Calculated properties

According to r2SCAN+rVV10, the (010) facet of GaAlS3 (space group Cc) has a semilocal electron affinity of 3.46 eV and a semilocal ionisation energy of 6.30 eV.
According to PBE, the (10-10) facet of BaRh3B2 (space group P6/mmm) has a surface energy of 1.10 J/m².
At the VASP (PBEsol) level, GaAs, doped with 10^16.1 cm⁻³ Cd and 10^17.2 cm⁻³ O, grown at 875 °C with anion share 0.5 (remark: in holes, at the solubility limit) shows a log10 of the doping limit per cm³ of 19.82.
As measured, TiO2 (anatase, I41/amd) has a hole mass of 0.8 m_e. According to r2SCAN+rVV10, TiO2 (space group I-42d) has a hole mass in the heaviest direction of 2.46 mₑ, a holes' distance to the next band at their edge of 0.00 eV, an electrons' least distance to the next band, among the states near their edge of 0.04 eV and a holes' least distance to the next band, among the states near their edge of 0.00 eV.